Calculated properties

Formula; Case; Theory; Remark; Result
low-density a-InGaZnO4 (ρ = 5.53 g/cm³); O atom (bonded to 1 In and 2 Zn at 1.87 to 2.07 Å), undefected host, quenched structure no. 8; LAK on r²SCAN geometries; "such values missed their lab check; a learned potential made the glass"; quadrupole coupling C_Q of ¹⁷O 3.14 MHz
(101)-oriented alpha-cristobalite SiO2 with 4.9 Q3 Si-OH surface sites per nm²; "band of the Si-O stretch of OH bonded to Hf and Si (mixed with the motion of the slab's own bonds; one mode per cell) at the reacting site after the step O-HfCl3* + H2S → O-HfCl2(SH)* + HCl (earlier: HfCl4 binds at O-H and loses Cl as HCl), lateral cell size 1.6 nm²"; r²SCAN+rVV10; "not checked against measurements; the product may have lower forms"; infrared intensity (per cell, field normal to the surface) 55 km/mol